As2MnS4 (space group No. 12); r2SCAN+rVV10; electron mass (along b) 0.17 m_e; electron mass (at 7° from a) 1.8 m_e; electron mass (at 7° from the normal to the ab plane) 12 m_e
Cd2STe (space group No. 115); r2SCAN+rVV10; electron mass (in the ab plane) 0.13 m_e; electron mass (along c) 0.12 m_e